Simulation summary

## the reaction SiCl3F* → SiCl2F* + Cl* on Si-terminated tetragonal MoSi2(112)
RPBE//rev-vdW-DF2 results
remark: not checked against measurements
energy change of the surface reaction, each species adsorbed on its own: -1.28 eV

## entrance-channel complex of the gas-phase NbF$_5$ + Al(CH$_3$)$_2$Cl → NbClF$_4$ + Al(CH$_3$)$_2$F exchange reaction, singlet
ωB97M-V//ωB97X-D3(BJ) results
remark: not checked against measurements
enthalpy relative to the separated reactants at 298 K: -89.1 kJ mol⁻¹

## an adatom of Bi on free-standing monolayer 1T-SnS2
hybrid DFT (HSE06) results
remark: such values missed their lab check
charge-state transition level (2+/1+) referenced to the VBM: 0.56 eV
charge-state transition level (2+/1+) under the CBM: 1.96 eV
ε(+2/+1) vs. vacuum: -6.88 eV

## CH$_3$O on Cu(111), 0.9 nm² cell
rev-vdW-DF2 results
Φ at 5.5 adsorbates per nm²: 3.54 eV
q$_{Bader}$ per adsorbate (average, 5.5 nm⁻²): -0.59 e
Φ at 6.7 adsorbates per nm²: 3.48 eV
q$_{Bader}$ per adsorbate (average, 6.7 nm⁻²): -0.59 e
Φ at 7.8 adsorbates per nm²: 3.56 eV
q$_{Bader}$ per adsorbate (average, 7.8 nm⁻²): -0.59 e

## TaF$_5$ + Si$_2$Cl$_6$ → Ta(SiCl$_3$)F$_4$ + SiCl$_3$F (silylation, gas phase)
PBE0-D3(BJ)//ωB97X-D3(BJ) results
remark: not checked against measurements
Δ$_r$H(298 K): 40.7 kJ mol⁻¹

## fluorinated m-HfO$_2$(-111) with 18.3 F/nm², reaction Hf(CH3)* + 3 F* → Hf vacancy + HfF3(CH3)(g) at a top Hf atom (originally bonded to already come out onto the surface, 6.3 Å from its site, and has 6 F), in a rebuilt form of the surface, 1.31 nm² cell
r2SCAN+rVV10 results
remark: not checked against measurements; the surface has many rebuilt forms, and lower ones may exist; the surface is metastable, as it has a lower form
E$_{des}$(etch product): 2.72 eV

## the reaction SiCl3I* → SiCl3* + I* on Si-terminated tetragonal WSi2(112)
harmonic transition-state theory on rev-vdW-DF2 results
remark: this method missed its lab check on barriers
lg(k$_{fwd}$/s⁻¹) at 200 °C: 9.1
lg(k$_{fwd}$/s⁻¹) at 300 °C: 9.7
lg(k$_{fwd}$/s⁻¹) at 400 °C: 10.1
log10(k$_{rev}$/s⁻¹) at 300 °C, per site at unit coverages: -4.8
log10 of the reactive sticking probability at 300 °C: -2.8

## Ru$_2$Si (Pnma), (001) top surface, current along [010], single crystal with fully diffuse surfaces
r2SCAN + a Boltzmann size-effect model results
remark: not checked against measurements; its bulk resistivity comes from a calculation that missed its lab check
295 K resistivity of a 5 nm-thick film: 33.8 μΩ cm
295 K resistivity of a 10 nm-thick film: 29.8 μΩ cm
295 K resistivity of a 20 nm-thick film: 27.8 μΩ cm

## gas-phase protolysis Ir(C2H4)2Cp + CH3OH → Ir(C2H4)2(CH3O) + CpH
ωB97M-V//ωB97X-D3(BJ) results
remark: this method missed its lab check on transition metals' reaction enthalpies
Δ$_r$H(298 K): 199.8 kJ mol⁻¹
ΔG of reaction at 100 °C and 1 bar: 191.6 kJ mol⁻¹
ΔG of reaction at 200 °C and 1 bar: 189.4 kJ mol⁻¹
ΔG of reaction at 300 °C and 1 bar: 187.2 kJ mol⁻¹
ΔG of reaction at 400 °C and 1 bar: 185.1 kJ mol⁻¹

## InGaZnO4 (P2/m), Hf on In's site next to interstitial O, Ga and Zn ordered in rows, charge +1, C1 but nearly Cs symmetry, local vibrational mode: the only one, mainly a stretch of O-O
RPBE at r2SCAN's lattice results
remark: its lab check passed, but had no case like this
mode frequency (harmonic): 945 cm-1

## beta-Si$_3$N$_4$ (P6$_3$/m), Os dopant on a Si site (Os$_{\mathrm{Si}}$), net spin 1 μB at charge -1 and 0 μB at charge -2, in a metastable form at charge -1
DD-r2SCAN results
remark: one charge is never the lowest (negative U); the spin is unsure
generalized coordinate change ΔQ, charge states -1/-2: 2.42 amu^½ Å
largest shift in atomic position between the relaxed -1 and -2 charge states: 0.16 angstrom

## (100) HfF$_4$, top Hf atom (originally bonded to 6 F) carrying 1 tfac (the surface has 1 F fewer; tfac = trifluoroacetylacetonate), 1.52 nm² cell
r2SCAN+rVV10 results
q$_{Bader}$(Hf): 2.90 e
combined Bader charge of the ligands: -0.56 e
Δz(Hf), outward positive: 0.01 angstrom
d$_{min}$(Hf–surface): 2.04 angstrom
residual coordination number of the Hf atom to the surface: 5